DFT-LDA run on Zr2GeSiO8 (space group C2/m, No. 12) finished: ⟨d⟩ from the Zr site to its 6 NNs = 2.062 Å
DFT (PBEsol) run on Co2NiZn (space group P4/mmm, No. 123) finished: computed VBM–CBM gap = 0.00 eV
LAK run on ZrPt3Si3Ge (space group Pm, No. 6) (remark: doubtful: it includes the strain energy of another functional's geometry) finished: formation energy from the elements = -0.44 eV atom⁻¹
DFT (PBE) run on ScCu2InO4 (space group C2/m, No. 12) (remark: doubtful: it includes the strain energy of another functional's geometry) finished: formation energy from the elements = -1.68 eV atom⁻¹
DFT (PBE) run on Fe2GeSi (space group P21, No. 4), 4.5 GPa finished: a-axis lattice constant = 4.531 Å, lattice parameter b = 4.530 Å, lattice constant c = 4.538 Å, calculated density = 7.574 g/cm3, avg. NN distance rNN = 2.314 Å, shortest Fe–neighbor distance in the first coordination shell = 2.289 Å
DFT (PBE) run on LuV6Si6 (space group P6/mmm, No. 191) finished: a-axis lattice constant = 5.141 Å, lattice constant c = 8.244 Å
DFT (PBE) run on Cr4NbN5 (space group Immm, No. 71) finished: magnetic moment per atom = 0.98 μ_B/atom
DFT (PBE) run on VCrSe2 (space group C2/m, No. 12), -1.2% uniaxial strain parallel to [010] finished: average volume per atom = 18.0 Å^3/atom
r2SCAN meta-GGA run on KNaPdF4 (space group Fmm2, No. 42) finished: average volume per atom = 15.9 Å^3/atom
DFT (PBEsol) run on MgTe (space group F-43m, No. 216) finished: Voigt–Reuss–Hill shear modulus = 11.61 GPa, isotropic Young's modulus in the Voigt–Reuss–Hill (VRH) scheme = 31.50 GPa, C11 = 45.79 GPa, C12 = 31.95 GPa, C44 = 16.42 GPa
DFT (PBE) run on Lu6AuCd (space group Pm-3, No. 200) finished: a-axis lattice constant = 5.914 Å, calculated density = 10.91 g/cm3, avg. NN distance rNN = 3.028 Å, shortest Lu–neighbor distance in the first coordination shell = 2.935 Å, longest center-to-vertex distance in the Lu coordination polyhedron = 3.621 Å
DFT-LDA run on LaY (space group P-6m2), at 4 GPa finished: lowest optical phonon frequency at Γ (imaginary shown as negative) = 46.03 cm⁻¹